orthorhombic Nb3B4 (Immm, no. 71), -2.4% isotropic strain within the (100) plane by DFT-r2SCAN => longest Nb bond length in the first coordination shell 2.497 angstrom, out-of-plane strain ε⊥ for the (100) orientation 1.243 %